Relaxed structures from a DFT study of these cases:
- P on Ge's site with added H near the interface of pseudomorphic Si0.5Ge0.5 on Si(001)
- P on Ge's site near the interface of pseudomorphic Si0.5Ge0.5 on Si(001)

They can include metastable forms and reference structures, such as a clean host or a free molecule. Learned potentials proposed many of the starting structures, and made any amorphous part.

A periodic cell (Ge59HPSi180, charge +1, net moment 1 μB), relaxed in r2SCAN:
241
Lattice="12.174 0 0 0 12.174 0 0 0 33.1968" pbc="T T T"
Ge 7.918 0.599 0.697
Si 11.597 1.821 0.684
Si 3.051 3.026 0.74
Si 6.683 4.272 0.68
Ge 10.35 5.475 0.675
Ge 1.839 6.675 0.723
Si 5.473 7.97 0.694
Ge 9.127 9.164 0.703
Ge 0.635 10.314 0.707
Si 4.277 11.58 0.729
Ge 0.037 0.025 2.115
Si 3.664 1.212 2.119
Ge 7.262 2.458 2.109
Ge 11.006 3.634 2.103
Si 2.424 4.824 2.116
Ge 6.088 6.119 2.058
Ge 9.794 7.323 2.132
Si 1.238 8.502 2.129
Si 4.909 9.774 2.095
Si 8.498 10.963 2.123
Si 1.874 0.615 3.518
Si 5.461 1.797 3.516
Ge 9.137 3.048 3.521
Si 0.636 4.265 3.52
Ge 4.243 5.484 3.498
Ge 7.911 6.74 3.533
Si 11.643 7.887 3.518
Ge 3.073 9.163 3.5
Si 6.705 10.364 3.504
Ge 10.331 11.561 3.508
Ge 1.239 2.435 4.936
Ge 4.88 3.628 4.934
Si 0.036 6.074 4.884
Si 3.675 7.327 4.885
Si 7.304 8.575 4.905
Ge 11.004 9.707 4.907
Si 2.478 11.004 4.906
Si 6.112 12.172 4.884
Ge 9.737 1.218 4.986
Ge 8.508 4.879 4.962
Si 4.303 11.587 6.245
Si 7.869 0.622 6.325
Si 3.055 3.065 6.348
Ge 10.404 5.488 6.342
Ge 1.868 6.695 6.277
Ge 5.493 7.91 6.293
Ge 9.14 9.106 6.334
Ge 0.652 10.417 6.338
Si 11.591 1.821 6.362
Si 6.699 4.227 6.352
Ge 3.712 1.21 7.692
Si 7.278 2.419 7.711
Si 11.01 3.632 7.709
Si 2.508 4.897 7.694
Ge 1.211 8.52 7.744
Ge 4.863 9.783 7.696
Ge 8.566 11.008 7.737
Si 0.019 0.049 7.775
Ge 6.108 6.057 7.757
Si 9.733 7.284 7.759
Si 1.885 0.592 9.086
Si 5.499 1.866 9.138
Ge 9.147 3.036 9.065
Ge 0.671 4.308 9.073
Si 4.263 5.461 9.141
Si 7.946 6.701 9.135
Ge 6.707 10.372 9.148
Ge 11.528 7.896 9.196
Ge 3.04 9.164 9.177
Si 10.409 11.56 9.159
Si 1.583 2.527 10.308
Ge 9.647 1.183 10.545
Si 4.877 3.66 10.517
Ge 8.532 4.862 10.527
Si 2.399 11.01 10.534
Ge 6.076 0.052 10.57
Si 0.067 6.06 10.573
Ge 3.67 7.275 10.571
Ge 7.31 8.499 10.566
Si 10.908 9.751 10.562
H 0.354 2.225 11.3
Ge 0.565 10.404 11.926
Si 7.888 0.589 12.018
Si 3.124 3.078 11.95
Ge 6.686 4.231 11.955
Ge 10.384 5.482 11.967
Si 1.83 6.67 11.965
Si 5.487 7.888 11.968
Si 9.12 9.164 11.96
Ge 4.199 11.6 11.954
Ge 11.239 1.732 12.282
Si 3.654 1.266 13.346
Si 2.388 4.847 13.337
Ge 1.201 8.516 13.34
Ge 4.875 9.727 13.342
Si 7.341 2.426 13.365
Ge 6.026 6.072 13.409
Ge 9.676 7.329 13.395
Si 8.551 10.958 13.367
P 10.874 3.693 13.497
Si 12.137 12.104 13.497
Si 0.578 4.258 14.744
Ge 1.845 0.626 14.758
Ge 5.486 1.842 14.782
Si 9.082 3.086 14.807
Si 4.17 5.442 14.793
Si 7.868 6.662 14.8
Ge 11.53 7.96 14.809
Ge 3.051 9.083 14.794
Ge 6.718 10.375 14.775
Si 10.319 11.515 14.811
Si 6.073 0.005 16.195
Ge 9.723 1.217 16.168
Ge 1.182 2.458 16.192
Si 4.842 3.673 16.177
Si 8.485 4.884 16.195
Ge 12.143 6.066 16.185
Si 3.631 7.248 16.192
Ge 7.294 8.494 16.202
Si 10.914 9.76 16.237
Ge 2.433 10.947 16.211
Si 7.871 0.613 17.567
Si 11.536 1.827 17.596
Si 3.05 3.064 17.565
Si 6.66 4.267 17.55
Si 10.298 5.46 17.578
Si 1.825 6.681 17.573
Si 5.432 7.888 17.569
Si 9.123 9.124 17.6
Si 0.569 10.351 17.582
Si 4.277 11.571 17.58
Si 12.155 0.001 18.942
Si 3.638 1.224 18.922
Si 7.277 2.444 18.92
Si 10.926 3.65 18.943
Si 2.426 4.868 18.941
Si 6.068 6.082 18.933
Si 9.725 7.294 18.942
Si 1.195 8.515 18.921
Si 4.853 9.729 18.925
Si 8.502 10.963 18.93
Si 1.815 0.612 20.287
Si 5.459 1.834 20.289
Si 9.1 3.042 20.294
Si 0.592 4.259 20.29
Si 4.25 5.476 20.3
Si 7.895 6.69 20.293
Si 11.554 7.903 20.293
Si 3.023 9.13 20.282
Si 6.679 10.341 20.287
Si 10.325 11.568 20.294
Si 6.07 0 21.642
Si 1.203 2.434 21.649
Si 3.64 7.308 21.649
Si 10.942 9.736 21.646
Si 2.42 10.956 21.645
Si 9.718 1.218 21.654
Si 4.857 3.653 21.659
Si 8.505 4.868 21.656
Si 12.165 6.083 21.655
Si 7.294 8.521 21.651
Si 7.895 0.605 23.009
Si 11.55 1.827 23.008
Si 3.029 3.044 23.01
Si 6.684 4.26 23.017
Si 10.336 5.476 23.01
Si 1.818 6.696 23.011
Si 5.467 7.914 23.008
Si 9.12 9.128 23.01
Si 0.594 10.349 23.005
Si 4.247 11.565 23.004
Si 12.162 0.001 24.367
Si 3.642 1.217 24.365
Si 7.295 2.432 24.371
Si 10.948 3.653 24.37
Si 2.427 4.871 24.37
Si 6.079 6.089 24.371
Si 9.732 7.303 24.37
Si 1.207 8.525 24.366
Si 4.861 9.741 24.365
Si 8.512 10.955 24.368
Si 1.817 0.612 25.724
Si 5.469 1.824 25.726
Si 9.124 3.041 25.729
Si 0.601 4.266 25.729
Si 4.255 5.477 25.728
Si 7.908 6.694 25.729
Si 11.558 7.916 25.729
Si 3.036 9.133 25.723
Si 6.687 10.346 25.726
Si 10.338 11.566 25.728
Si 6.082 -0.001 27.084
Si 9.736 1.218 27.091
Si 1.215 2.441 27.085
Si 4.868 3.651 27.087
Si 8.519 4.867 27.089
Si 12.17 6.092 27.09
Si 3.646 7.306 27.082
Si 7.3 8.521 27.087
Si 10.951 9.743 27.089
Si 2.431 10.961 27.081
Si 7.907 0.609 28.445
Si 11.568 1.829 28.446
Si 3.043 3.048 28.446
Si 6.694 4.257 28.448
Si 10.345 5.478 28.448
Si 1.825 6.702 28.448
Si 5.473 7.908 28.44
Si 9.124 9.133 28.448
Si 0.61 10.354 28.441
Si 4.257 11.567 28.442
Si 0.014 0.006 29.805
Si 3.653 1.221 29.804
Si 7.302 2.431 29.811
Si 10.963 3.653 29.808
Si 2.442 4.876 29.806
Si 6.081 6.084 29.803
Si 9.732 7.305 29.804
Si 1.221 8.534 29.802
Si 4.869 9.737 29.792
Si 8.521 10.963 29.808
Si 11.566 7.919 31.15
Si 1.84 0.608 31.176
Si 5.47 1.832 31.172
Si 9.135 3.039 31.162
Si 0.623 4.256 31.163
Si 4.263 5.482 31.177
Si 7.902 6.698 31.163
Si 3.052 9.136 31.163
Si 6.687 10.351 31.156
Si 10.36 11.575 31.154
Si 9.774 1.224 32.523
Si 1.243 2.438 32.538
Si 4.853 3.652 32.545
Si 8.493 4.858 32.508
Si 0.012 6.094 32.493
Si 3.675 7.322 32.527
Si 7.285 8.527 32.515
Si 10.965 9.748 32.5
Si 2.48 10.961 32.533
Si 6.065 12.17 32.517

A periodic cell (Ge59HPSi180), relaxed in r2SCAN:
241
Lattice="12.174 0 0 0 12.174 0 0 0 33.1968" pbc="T T T"
Ge 7.907 0.594 0.704
Si 11.587 1.818 0.689
Si 3.042 3.023 0.744
Si 6.671 4.267 0.685
Ge 10.341 5.472 0.681
Ge 1.83 6.671 0.729
Si 5.462 7.964 0.7
Ge 9.113 9.161 0.714
Ge 0.626 10.31 0.713
Si 4.264 11.572 0.737
Ge 0.022 0.02 2.122
Si 3.65 1.207 2.124
Ge 7.247 2.452 2.119
Ge 10.992 3.628 2.112
Si 2.411 4.818 2.124
Ge 6.071 6.111 2.066
Ge 9.781 7.317 2.142
Si 1.225 8.497 2.138
Si 4.887 9.762 2.107
Si 8.474 10.959 2.138
Si 1.859 0.613 3.525
Si 5.444 1.79 3.527
Ge 9.122 3.042 3.53
Si 0.622 4.258 3.53
Ge 4.226 5.477 3.51
Ge 7.895 6.732 3.539
Si 11.631 7.88 3.529
Ge 3.055 9.147 3.522
Si 6.673 10.362 3.521
Ge 10.315 11.55 3.514
Ge 4.862 3.619 4.946
Si 0.021 6.066 4.898
Si 3.647 7.305 4.915
Si 7.276 8.565 4.909
Ge 10.989 9.7 4.919
Si 2.461 11.002 4.915
Si 6.069 12.169 4.912
Ge 9.718 1.205 4.989
Ge 1.22 2.428 4.95
Ge 8.489 4.872 4.973
Si 7.846 0.61 6.328
Ge 1.84 6.663 6.321
Ge 5.472 7.9 6.308
Ge 9.113 9.095 6.331
Ge 0.643 10.412 6.346
Si 4.255 11.592 6.295
Si 11.567 1.807 6.371
Si 3.037 3.059 6.365
Si 6.677 4.226 6.363
Ge 10.387 5.479 6.351
Si 7.256 2.408 7.708
Si 10.983 3.618 7.716
Si 2.483 4.855 7.747
Ge 4.834 9.77 7.716
Ge 8.545 10.992 7.737
Si 0.006 0.038 7.787
Ge 3.645 1.222 7.751
Ge 6.068 6.046 7.778
Si 9.707 7.28 7.758
Ge 1.217 8.526 7.753
Si 5.485 1.859 9.139
Ge 9.118 3.016 9.067
Ge 0.633 4.234 9.12
Si 7.92 6.687 9.137
Si 1.807 0.627 9.174
Si 4.222 5.487 9.189
Ge 11.516 7.902 9.167
Ge 3.046 9.11 9.218
Ge 6.693 10.355 9.15
Si 10.387 11.549 9.151
Si 4.831 3.642 10.507
Ge 8.491 4.842 10.529
Si 0.007 6.046 10.513
Si 2.412 10.997 10.521
Ge 6.101 0.053 10.568
Ge 9.721 1.195 10.551
Si 1.264 2.445 10.581
Ge 7.287 8.483 10.572
Si 10.914 9.746 10.556
Ge 3.487 7.212 10.694
Si 3.088 3.019 11.943
Ge 6.64 4.213 11.947
Ge 10.362 5.479 11.943
Si 5.433 7.856 11.931
Si 9.118 9.16 11.947
Ge 0.585 10.409 11.916
Si 7.931 0.6 12.001
Ge 11.589 1.825 11.986
Ge 4.219 11.583 11.952
Si 1.525 6.534 12.203
H 0.268 6.049 13.186
Si 3.677 1.244 13.347
Si 7.359 2.425 13.349
Ge 4.905 9.705 13.324
Si 12.169 0 13.408
P 10.958 3.664 13.385
Si 2.502 4.779 13.369
Ge 6.057 6.084 13.392
Ge 9.709 7.338 13.379
Ge 1.218 8.572 13.369
Si 8.571 10.965 13.351
Ge 1.85 0.634 14.749
Si 9.155 3.078 14.732
Si 0.603 4.317 14.674
Ge 5.513 1.837 14.773
Si 4.243 5.436 14.802
Si 7.903 6.675 14.774
Ge 11.546 7.996 14.811
Ge 3.084 9.104 14.794
Ge 6.739 10.376 14.758
Si 10.359 11.559 14.756
Ge 9.75 1.231 16.141
Ge 1.176 2.499 16.149
Si 8.543 4.878 16.137
Si 6.092 0.002 16.184
Si 4.883 3.665 16.182
Ge 12.172 6.087 16.163
Si 3.654 7.251 16.179
Ge 7.316 8.499 16.186
Si 10.929 9.803 16.209
Ge 2.452 10.964 16.206
Si 7.897 0.618 17.544
Si 3.057 3.066 17.537
Si 6.718 4.26 17.521
Si 11.565 1.832 17.576
Si 10.332 5.466 17.551
Si 1.846 6.688 17.562
Si 5.453 7.894 17.553
Si 9.144 9.152 17.577
Si 0.584 10.362 17.569
Si 4.295 11.582 17.574
Si 12.171 0.009 18.931
Si 3.655 1.238 18.909
Si 7.308 2.445 18.907
Si 10.947 3.655 18.924
Si 2.449 4.869 18.922
Si 6.103 6.081 18.903
Si 9.749 7.307 18.911
Si 1.213 8.523 18.905
Si 4.871 9.734 18.913
Si 8.516 10.973 18.92
Si 1.832 0.619 20.276
Si 5.479 1.843 20.272
Si 9.126 3.046 20.283
Si 0.612 4.263 20.273
Si 4.277 5.477 20.275
Si 7.92 6.702 20.271
Si 11.572 7.908 20.277
Si 3.039 9.137 20.269
Si 6.693 10.351 20.277
Si 10.343 11.573 20.285
Si 6.082 0.008 21.631
Si 9.735 1.222 21.646
Si 1.218 2.44 21.639
Si 4.875 3.659 21.646
Si 8.522 4.877 21.638
Si 0.007 6.086 21.64
Si 3.659 7.309 21.628
Si 7.31 8.526 21.636
Si 10.955 9.739 21.634
Si 2.434 10.962 21.634
Si 7.907 0.61 22.999
Si 11.565 1.831 23.001
Si 3.044 3.049 22.999
Si 6.7 4.268 23.004
Si 10.351 5.48 22.998
Si 1.834 6.699 22.995
Si 5.481 7.918 22.994
Si 9.133 9.131 23
Si 0.607 10.352 22.994
Si 4.259 11.571 22.995
Si 12.172 0.003 24.36
Si 3.65 1.222 24.358
Si 7.305 2.438 24.362
Si 10.957 3.656 24.363
Si 2.437 4.874 24.361
Si 6.088 6.094 24.362
Si 9.742 7.305 24.362
Si 1.219 8.526 24.355
Si 4.871 9.744 24.355
Si 8.52 10.958 24.359
Si 1.825 0.615 25.719
Si 5.477 1.828 25.719
Si 9.132 3.043 25.723
Si 0.609 4.268 25.722
Si 4.262 5.481 25.721
Si 7.915 6.697 25.723
Si 11.567 7.917 25.721
Si 3.044 9.135 25.715
Si 6.695 10.348 25.72
Si 10.345 11.568 25.722
Si 6.085 0.001 27.079
Si 9.739 1.219 27.087
Si 1.218 2.442 27.081
Si 4.871 3.653 27.082
Si 8.521 4.868 27.085
Si 0 6.093 27.086
Si 3.649 7.307 27.077
Si 7.304 8.522 27.082
Si 10.955 9.743 27.084
Si 2.435 10.961 27.076
Si 7.908 0.609 28.443
Si 11.569 1.829 28.444
Si 3.045 3.048 28.443
Si 6.696 4.256 28.447
Si 10.347 5.479 28.446
Si 1.826 6.702 28.445
Si 5.475 7.908 28.437
Si 9.126 9.133 28.446
Si 0.612 10.355 28.438
Si 4.259 11.567 28.439
Si 0.011 0.005 29.805
Si 3.65 1.219 29.802
Si 7.298 2.428 29.812
Si 10.959 3.652 29.808
Si 2.439 4.875 29.805
Si 6.079 6.082 29.803
Si 9.729 7.303 29.805
Si 1.217 8.533 29.803
Si 4.867 9.735 29.792
Si 8.518 10.961 29.808
Si 1.836 0.607 31.177
Si 5.465 1.827 31.174
Si 9.13 3.037 31.165
Si 0.619 4.255 31.165
Si 4.259 5.48 31.178
Si 7.898 6.695 31.165
Si 11.56 7.919 31.154
Si 3.048 9.134 31.164
Si 6.683 10.348 31.158
Si 10.355 11.573 31.156
Si 9.765 1.22 32.527
Si 1.235 2.435 32.541
Si 4.845 3.648 32.547
Si 8.485 4.854 32.514
Si 0.004 6.091 32.496
Si 3.666 7.318 32.53
Si 7.276 8.522 32.52
Si 10.954 9.746 32.508
Si 2.47 10.958 32.536
Si 6.055 12.164 32.523

A periodic cell (Ge59HPSi180), relaxed in r2SCAN:
241
Lattice="12.174 0 0 0 12.174 0 0 0 33.1968" pbc="T T T"
Ge 7.908 0.6 0.701
Si 11.586 1.824 0.688
Si 3.041 3.03 0.741
Si 6.672 4.271 0.685
Ge 10.341 5.477 0.682
Ge 1.828 6.677 0.728
Si 5.461 7.968 0.699
Ge 9.113 9.168 0.715
Ge 0.621 10.318 0.71
Si 4.263 11.578 0.735
Ge 0.021 0.028 2.122
Si 3.649 1.215 2.119
Ge 7.251 2.457 2.117
Ge 10.993 3.634 2.112
Si 2.409 4.824 2.121
Ge 6.073 6.116 2.065
Ge 9.781 7.324 2.142
Si 1.22 8.505 2.133
Si 4.887 9.768 2.103
Si 8.477 10.969 2.137
Si 1.858 0.627 3.521
Si 5.445 1.796 3.519
Ge 9.123 3.05 3.532
Si 0.622 4.267 3.531
Ge 4.224 5.485 3.505
Ge 7.896 6.739 3.539
Si 11.63 7.89 3.53
Ge 3.048 9.164 3.511
Si 6.675 10.369 3.516
Ge 10.314 11.568 3.518
Si 6.069 0.001 4.904
Ge 4.863 3.625 4.936
Si 0.019 6.075 4.898
Si 3.64 7.321 4.897
Si 7.282 8.576 4.906
Ge 10.988 9.714 4.915
Si 2.462 11.019 4.909
Ge 9.721 1.222 5.001
Ge 1.216 2.437 4.953
Ge 8.495 4.882 4.973
Si 7.839 0.618 6.323
Ge 1.844 6.674 6.31
Ge 5.46 7.921 6.285
Ge 9.118 9.107 6.333
Ge 0.642 10.44 6.335
Si 4.256 11.607 6.29
Si 11.567 1.834 6.39
Si 3.043 3.061 6.356
Si 6.678 4.229 6.352
Ge 10.39 5.486 6.357
Si 7.246 2.412 7.701
Si 10.983 3.643 7.748
Si 2.48 4.857 7.726
Ge 6.071 6.069 7.739
Ge 1.208 8.544 7.726
Ge 4.85 9.788 7.709
Ge 8.548 11.007 7.736
Si -0.001 0.052 7.795
Ge 3.641 1.228 7.756
Si 9.719 7.294 7.76
Si 5.476 1.872 9.146
Ge 9.092 3.027 9.068
Ge 0.654 4.269 9.138
Si 4.247 5.454 9.146
Si 7.896 6.734 9.104
Si 1.802 0.637 9.182
Ge 11.528 7.951 9.168
Ge 3.03 9.164 9.184
Ge 6.698 10.38 9.158
Si 10.378 11.569 9.162
Si 4.825 3.647 10.534
Ge 8.427 4.888 10.465
Si 0.095 6.136 10.508
Si 2.397 11.01 10.544
Ge 6.102 0.072 10.578
Ge 9.711 1.212 10.563
Si 1.254 2.456 10.584
Ge 3.669 7.273 10.581
Ge 7.319 8.515 10.573
Si 10.905 9.768 10.567
H 10.934 3.768 10.955
Ge 10.472 5.183 11.719
Ge 0.577 10.389 11.941
Si 7.938 0.586 12.015
Ge 11.579 1.855 11.994
Si 3.051 3.05 11.96
Ge 6.648 4.225 11.958
Si 1.826 6.671 11.967
Si 5.498 7.883 11.966
Si 9.153 9.102 11.977
Ge 4.216 11.604 11.954
Si 2.389 4.845 13.35
Ge 9.74 7.149 13.276
Ge 4.888 9.723 13.338
Si 8.579 10.931 13.349
Si 12.161 0.002 13.407
Si 3.672 1.266 13.355
Si 7.381 2.425 13.36
Ge 6.042 6.074 13.42
Ge 1.199 8.502 13.35
P 10.976 3.611 13.527
Ge 1.852 0.609 14.747
Ge 5.521 1.838 14.773
Si 9.153 3.055 14.801
Si 0.6 4.244 14.785
Si 4.182 5.442 14.79
Si 7.928 6.658 14.761
Ge 11.498 7.921 14.768
Ge 3.06 9.076 14.788
Ge 6.743 10.363 14.764
Si 10.363 11.534 14.759
Ge 9.74 1.189 16.167
Ge 1.224 2.44 16.201
Si 4.867 3.667 16.168
Si 8.526 4.874 16.159
Ge 12.165 6.074 16.186
Si 3.649 7.246 16.191
Ge 7.32 8.472 16.178
Si 10.944 9.757 16.179
Ge 2.451 10.943 16.205
Si 6.095 12.168 16.185
Si 6.699 4.258 17.524
Si 7.89 0.593 17.564
Si 11.559 1.815 17.585
Si 3.085 3.049 17.569
Si 10.321 5.453 17.566
Si 1.843 6.681 17.572
Si 5.458 7.882 17.556
Si 9.152 9.129 17.563
Si 0.581 10.34 17.561
Si 4.298 11.563 17.571
Si 3.666 1.212 18.924
Si 7.298 2.435 18.906
Si 10.945 3.641 18.931
Si 2.447 4.86 18.932
Si 6.095 6.072 18.914
Si 9.745 7.297 18.919
Si 1.211 8.513 18.915
Si 4.873 9.719 18.916
Si 8.519 10.945 18.922
Si 12.172 12.162 18.932
Si 1.832 0.603 20.279
Si 5.484 1.826 20.285
Si 9.118 3.034 20.284
Si 0.609 4.251 20.279
Si 4.273 5.469 20.287
Si 7.916 6.691 20.277
Si 11.569 7.898 20.283
Si 3.04 9.127 20.274
Si 6.696 10.331 20.282
Si 10.341 11.559 20.286
Si 9.732 1.21 21.646
Si 1.217 2.426 21.641
Si 8.52 4.865 21.642
Si 0.005 6.076 21.645
Si 3.656 7.301 21.637
Si 7.307 8.511 21.645
Si 10.955 9.729 21.64
Si 2.435 10.95 21.64
Si 6.089 12.165 21.637
Si 4.873 3.646 21.651
Si 7.909 0.599 23.005
Si 11.562 1.821 23.001
Si 3.042 3.039 23.003
Si 6.698 4.258 23.008
Si 10.349 5.471 23.002
Si 1.831 6.691 23.001
Si 5.478 7.908 23.003
Si 9.132 9.122 23.005
Si 0.606 10.343 22.999
Si 4.261 11.561 22.999
Si 3.651 1.213 24.361
Si 7.305 2.428 24.365
Si 10.957 3.647 24.364
Si 2.436 4.866 24.363
Si 6.086 6.084 24.366
Si 9.741 7.297 24.365
Si 1.217 8.518 24.36
Si 4.87 9.736 24.361
Si 8.521 10.949 24.365
Si 12.17 12.169 24.362
Si 1.824 0.609 25.72
Si 5.477 1.823 25.721
Si 9.131 3.037 25.725
Si 0.608 4.262 25.724
Si 4.26 5.473 25.724
Si 7.914 6.691 25.726
Si 11.565 7.911 25.725
Si 3.042 9.129 25.719
Si 6.694 10.342 25.724
Si 10.345 11.562 25.726
Si 9.739 1.214 27.089
Si 1.218 2.437 27.082
Si 4.87 3.648 27.085
Si 8.521 4.863 27.087
Si 12.173 6.087 27.088
Si 3.648 7.302 27.08
Si 7.303 8.517 27.085
Si 10.954 9.737 27.087
Si 2.434 10.957 27.078
Si 6.085 12.17 27.081
Si 7.907 0.607 28.444
Si 11.568 1.827 28.445
Si 3.044 3.045 28.444
Si 6.695 4.255 28.448
Si 10.346 5.476 28.447
Si 1.825 6.7 28.447
Si 5.473 7.906 28.439
Si 9.125 9.131 28.447
Si 0.611 10.352 28.44
Si 4.257 11.565 28.44
Si 0.011 0.004 29.805
Si 3.649 1.218 29.803
Si 7.298 2.428 29.812
Si 10.959 3.651 29.808
Si 2.438 4.874 29.805
Si 6.079 6.082 29.804
Si 9.729 7.302 29.806
Si 1.217 8.531 29.804
Si 4.866 9.734 29.793
Si 8.517 10.961 29.808
Si 1.835 0.608 31.177
Si 5.464 1.83 31.174
Si 9.13 3.039 31.165
Si 0.618 4.257 31.164
Si 4.258 5.481 31.177
Si 7.897 6.697 31.166
Si 11.558 7.92 31.154
Si 3.047 9.135 31.164
Si 6.682 10.35 31.159
Si 10.354 11.575 31.155
Si 9.766 1.223 32.526
Si 1.234 2.438 32.54
Si 4.846 3.651 32.546
Si 8.485 4.857 32.514
Si 0.003 6.094 32.496
Si 3.665 7.32 32.53
Si 7.276 8.526 32.521
Si 10.952 9.749 32.506
Si 2.469 10.96 32.536
Si 6.055 12.167 32.522
